- CaRh2GeP (space group I4mm): PET-OMAD-S (machine-learned potential) polycrystalline shear modulus in the Voigt-Reuss-Hill approximation 63.93 GPa, E_VRH 162.8 GPa, elastic constant C11 209.3 GPa, elastic constant C12 88.46 GPa, elastic constant C13 79.93 GPa, elastic constant C33 169.9 GPa
- La2Hf2O7 (space group C2/m): MACE-MPA-0+D3(BJ) (machine-learned potential) polycrystalline shear modulus in the Voigt-Reuss-Hill approximation 21.61 GPa, E_VRH 60.14 GPa, ν (Hill average) 0.391, aggregate compressional wave velocity VP 4.397 km/s, transverse sound velocity vt of the polycrystalline aggregate 1.858 km/s, Debye temperature from elastic constants 238.6 K
- Fe2MnCo5Al4 (space group I4/mmm): MACE-MPA-0 (machine-learned potential) polycrystalline shear modulus in the Voigt-Reuss-Hill approximation 99.65 GPa, E_VRH 248.8 GPa, largest normal-mode wavenumber at the simulation cell's Brillouin-zone center 357.6 1/cm, ΔH_mix relative to FeCo3Al2 (P4/mmm) and FeMn3Al2 (P4/mmm) 31.42 meV per atom, ν (Hill average) 0.248, aggregate compressional wave velocity VP 6.710 km/s
- CsAlSi (space group P-6m2): PET-MAD-S 1.6 (machine-learned potential) polycrystalline shear modulus in the Voigt-Reuss-Hill approximation 23.99 GPa, E_VRH 58.31 GPa, elastic constant C11 98.45 GPa, elastic constant C12 29.99 GPa, elastic constant C13 4.72 GPa, elastic constant C33 54.01 GPa
- Al2AsBi (space group C222): PET-OMat-S (machine-learned potential) polycrystalline shear modulus in the Voigt-Reuss-Hill approximation 30.86 GPa, E_VRH 76.59 GPa, ν (Hill average) 0.241, aggregate compressional wave velocity VP 4.251 km/s, transverse sound velocity vt of the polycrystalline aggregate 2.483 km/s, Debye temperature from elastic constants 269.9 K
- Sr2ZrAlO6 (space group Fm-3m): PET-OMAD-S (machine-learned potential) polycrystalline shear modulus in the Voigt-Reuss-Hill approximation 76.06 GPa, E_VRH 196.4 GPa, elastic constant C11 286.1 GPa, elastic constant C12 91.66 GPa, elastic constant C44 64.50 GPa, ν (Hill average) 0.291
- chalcopyrite MgSiP2 (space group I-42d): r2SCAN polycrystalline shear modulus in the Voigt-Reuss-Hill approximation 38.43 GPa, E_VRH 99.38 GPa, elastic constant C11 130.7 GPa, elastic constant C12 54.84 GPa, elastic constant C13 66.88 GPa
- Na2HgCl4 (space group Cmmm): PBEsol polycrystalline shear modulus in the Voigt-Reuss-Hill approximation 9.14 GPa, E_VRH 23.23 GPa, largest normal-mode wavenumber at the simulation cell's Brillouin-zone center 205.6 1/cm, ν (Hill average) 0.271, aggregate compressional wave velocity VP 2.822 km/s, transverse sound velocity vt of the polycrystalline aggregate 1.581 km/s
- Ag2HgSiS4 (space group I-42m): PET-OMat-S (machine-learned potential) polycrystalline shear modulus in the Voigt-Reuss-Hill approximation 18.84 GPa, E_VRH 50.74 GPa, elastic constant C11 70.58 GPa, elastic constant C12 47.72 GPa, elastic constant C13 46.59 GPa, elastic constant C33 72.99 GPa
- Rb2Te5 (space group C2/m): r2SCAN polycrystalline shear modulus in the Voigt-Reuss-Hill approximation 7.91 GPa, E_VRH 20.25 GPa, ν (Hill average) 0.280, aggregate compressional wave velocity VP 2.331 km/s, transverse sound velocity vt of the polycrystalline aggregate 1.290 km/s
- Pb2CdS2Se (space group Cm): PBEsol polycrystalline shear modulus in the Voigt-Reuss-Hill approximation 19.80 GPa, E_VRH 51.01 GPa, ν (Hill average) 0.288, aggregate compressional wave velocity VP 3.032 km/s, transverse sound velocity vt of the polycrystalline aggregate 1.654 km/s
- AlInGaBSb2As2 (space group Pm): PET-MAD-S 1.6 (machine-learned potential) polycrystalline shear modulus in the Voigt-Reuss-Hill approximation 36.51 GPa, E_VRH 91.60 GPa, largest normal-mode wavenumber at the simulation cell's Brillouin-zone center 533.0 1/cm, ΔH_mix relative to AlInGaBAs4 (Pm) and AlInGaBSb4 (Pm) 20.7 meV per atom, ν (Hill average) 0.255, Vickers hardness (empirical model) 5.513 GPa
- Ca2Sb2O7 (space group C2/m): PET-OMat-S (machine-learned potential) polycrystalline shear modulus in the Voigt-Reuss-Hill approximation 28.22 GPa, E_VRH 75.79 GPa, ν (Hill average) 0.343, aggregate compressional wave velocity VP 5.479 km/s, transverse sound velocity vt of the polycrystalline aggregate 2.679 km/s, Debye temperature from elastic constants 350.3 K
- HfRuSi (space group Pnma): PET-OMAD-S (machine-learned potential) polycrystalline shear modulus in the Voigt-Reuss-Hill approximation 88.06 GPa, E_VRH 228.3 GPa, ν (Hill average) 0.296, aggregate compressional wave velocity VP 5.255 km/s, transverse sound velocity vt of the polycrystalline aggregate 2.828 km/s, Debye temperature from elastic constants 377.3 K
- BaSbAuTe3 (space group P21/m): PBEsol polycrystalline shear modulus in the Voigt-Reuss-Hill approximation 18.21 GPa, E_VRH 46.19 GPa, ν (Hill average) 0.268, aggregate compressional wave velocity VP 2.818 km/s, transverse sound velocity vt of the polycrystalline aggregate 1.587 km/s
- SrCaNI (space group P63mc): PET-OMAD-S (machine-learned potential) polycrystalline shear modulus in the Voigt-Reuss-Hill approximation 30.16 GPa, E_VRH 75.07 GPa, elastic constant C11 97.46 GPa, elastic constant C12 33.94 GPa, elastic constant C13 22.09 GPa, elastic constant C33 91.41 GPa
- Cd2Zn4SeTe5 (space group P3m1): PET-OMAD-S (machine-learned potential) polycrystalline shear modulus in the Voigt-Reuss-Hill approximation 19.26 GPa, E_VRH 50.77 GPa, elastic constant C11 73.27 GPa, elastic constant C12 31.15 GPa, elastic constant C13 30.46 GPa, elastic constant C33 88.44 GPa
- Zn4HgSeTe4 (space group I-4): Stillinger-Weber (force field) polycrystalline shear modulus in the Voigt-Reuss-Hill approximation 23.71 GPa, E_VRH 63.05 GPa, elastic constant C11 90.56 GPa, elastic constant C12 46.72 GPa, elastic constant C13 48.88 GPa, elastic constant C33 85.17 GPa
- SrPb4Se5 (space group Immm): MACE-MPA-0 (machine-learned potential) polycrystalline shear modulus in the Voigt-Reuss-Hill approximation 22.93 GPa, E_VRH 58.55 GPa, ν (Hill average) 0.277, aggregate compressional wave velocity VP 3.224 km/s, transverse sound velocity vt of the polycrystalline aggregate 1.791 km/s, Debye temperature from elastic constants 190.2 K
- SnGeSe4 (space group C2/m): BEEF-vdW polycrystalline shear modulus in the Voigt-Reuss-Hill approximation 12.42 GPa, E_VRH 30.78 GPa, ν (Hill average) 0.239
- LaGaSe2 (space group Pm): MACE-MPA-0 (machine-learned potential) polycrystalline shear modulus in the Voigt-Reuss-Hill approximation 30.30 GPa, E_VRH 76.69 GPa, ν (Hill average) 0.265, aggregate compressional wave velocity VP 3.971 km/s, transverse sound velocity vt of the polycrystalline aggregate 2.245 km/s, Debye temperature from elastic constants 253.2 K
- Ruddlesden–Popper Sr3Ti2O7: PBEsol polycrystalline shear modulus in the Voigt-Reuss-Hill approximation 89.98 GPa, E_VRH 225.5 GPa, elastic constant C11 291.3 GPa, elastic constant C12 78.87 GPa, elastic constant C13 89.68 GPa
- TiPdSi2 (space group Pmn21): PET-OMat-S (machine-learned potential) polycrystalline shear modulus in the Voigt-Reuss-Hill approximation 49.77 GPa, E_VRH 134.2 GPa, ν (Hill average) 0.348, aggregate compressional wave velocity VP 5.956 km/s, transverse sound velocity vt of the polycrystalline aggregate 2.878 km/s, Debye temperature from elastic constants 394.6 K
- ScAgSe2 (space group P3m1): SevenNet-0 (machine-learned potential) polycrystalline shear modulus in the Voigt-Reuss-Hill approximation 11.32 GPa, E_VRH 31.71 GPa, elastic constant C11 75.52 GPa, elastic constant C12 38.79 GPa, elastic constant C13 42.40 GPa, elastic constant C33 78.96 GPa